Computed values

formula, symmetry, case, theory, remark, result
Al2PAs, R3m, "neutral As-on-P antisite, under +1.2% of biaxial strain in the (0001) plane ({111} on the underlying cubic axes), 52-atom cell, from the pure elements", PBE, doubtful: it includes the strain energy of another functional's geometry, formation energy 0.27 eV
Co2PdPt, "Pmmm, No. 47", "(110) surface plane, 8.7 Å slab", WC, -, work function 5.13 eV
Ba3N, P-31m, "neutral B interstitial, 24-atom cell, Ba-rich", r2SCAN+D4, doubtful: it includes the strain energy of another functional's geometry, formation energy 0.41 eV
Zn2CaSb2, "P-3m1, No. 164", "(10-11) surface plane, 13.8 Å slab", r2SCAN, doubtful: it includes the strain energy of another functional's geometry, surface energy 0.35 J/m²
IrS2, Pa-3, "(001) surface, 8.5 Å film", PBEsol, -, surface energy 0.74 J/m²
zircon-type BTaO4, -, "W substitutional on Ta, site fraction 1/6", PBEsol, -, lattice constant a 6.234 Å; lattice constant c 5.471 Å; mean distance from the doped site to its 8 nearest neighbours 2.056 Å; change in volume per atom 0.064 %
Hf2Ti2NbC5, Imm2, -, SevenNet-0 (machine-learned potential), -, bulk modulus 264 GPa
nickel monoaluminide, "R-3m, No. 166", "neutral Ni-on-Al antisite defect, +1.6% biaxial strain in the (0001) plane (cubic {111}), 32-atom supercell, Al-rich conditions", rev-vdW-DF2, doubtful: it includes the strain energy of another functional's geometry, formation energy 1.25 eV
Na3LiO2, "Ibam, No. 72", -, PBE, -, electron effective mass 0.26 electron masses
C15 TaV2, Fd-3m, "neutral V vacancy, 24-atom cell", r2SCAN, doubtful, density of states within about 0.4 eV of the Fermi level 0.987 states/eV per atom
Ge3N4, P31c, "C substituting for N (site 4 of 4), 1 in 16", PBE, -, lattice constant a 8.329 Å; lattice constant c 6.004 Å; mean distance from the doped site to its 3 nearest neighbours 1.917 Å; change in volume per atom 0.817 %
orthorhombic barium disilicide, "Pnma, No. 62", "Ga substitutional on Si (site 1 of 3), site fraction 1/16", PBE, -, lattice constant a 9.036 Å; lattice constant b 6.798 Å; lattice constant c 11.56 Å; mean distance from the doped site to its 3 nearest neighbours 2.606 Å; change in volume per atom 0.136 %
Cd4Te3S, "P-43m, No. 215", -, RPBE, -, computed band gap 0.60 eV
WMoSe2Te2, P3m1, "neutral Mo vacancy, 24-atom cell, from the pure elements", RPBE, doubtful: it includes the strain energy of another functional's geometry, formation energy 3.59 eV
Bi4Te3SSe2, "Pm, No. 6", -, MACE-MPA-0+D3(BJ) (machine-learned potential), -, formation energy -0.32 eV per atom
GaIn3Se2S2, "P3m1, No. 156", -, vdW-DF-C09, -, computed widest gap near the Fermi level 0.552 eV; computed gap between filled and empty levels 0.552 eV